First-principles data

Formula & Symmetry & Method & Compression modulus [GPa] \\
\hline
Au2CdGeTe4 & I-42m & GGA-PBEsol & 52 \\